DFT results

1. beta-gallium monosulfide in P63/mmc, #194: r2SCAN+rVV10 principal component of the electric field gradient at the gallium site -8.45 ×10²¹ V/m², Ga-site field-gradient asymmetry parameter 0.00, magnitude of the Ga quadrupole coupling constant 35.0 MHz, highest pure quadrupole resonance frequency of gallium 17.5 MHz, principal component of the electric field gradient at the sulfur site -5.72 ×10²¹ V/m², S-site field-gradient asymmetry parameter 0.00
2. Ir2CuGe in Fm-3m: DFT (r2SCAN) volume 13.3 A^3/atom
3. Hf2Sb3Te in Cm, #8: r2SCAN+rVV10 PDOS(E_F) of hafnium 5d orbitals per eV per atom of Hf 0.55, PDOS(E_F) of antimony 5s orbitals per eV per atom of Sb 0.014, PDOS(E_F) of antimony 5p orbitals per eV per atom of Sb 0.33, PDOS(E_F) of tellurium 5s orbitals per eV per atom of Te 0.005, PDOS(E_F) of tellurium 5p orbitals per eV per atom of Te 0.096
4. Ti4FePt5 in P4/mmm: DFT (r2SCAN) electron occupation of the 3d subshell per titanium atom 2.8, E_F-referenced center of mass of the occupied Ti 3d partial DOS -2.56 eV, electron occupation of the 3d subshell per iron atom 6.6, E_F-referenced center of mass of the occupied Fe 3d partial DOS -3.12 eV, electron occupation of the 5d subshell per platinum atom 8.9, E_F-referenced center of mass of the occupied Pt 5d partial DOS -4.15 eV
5. Ni8PdPt6 in C2/m: DFT (r2SCAN) net magnetization 0.57 T, spin polarisation P(E_F) -63 %
6. RaSrGa4O8 in Imm2: DFT (r2SCAN) first-neighbor distance r(Ga–O) 1.84 Å, first-neighbor distance r(Sr–O) 2.53 Å, first-neighbor distance r(Ra–O) 2.86 Å
7. ordered Mg0.5Zn2.5Ga in Immm, #71: DFT (r2SCAN) magnitude of the Ga quadrupole coupling constant 15.4 MHz, highest pure quadrupole resonance frequency of gallium 8.39 MHz
8. LaNiP in P63/mmc, #194: DFT (r2SCAN) average Bader charge of La 1.55 e, average Bader charge of Ni -0.32 e, average Bader charge of P -1.24 e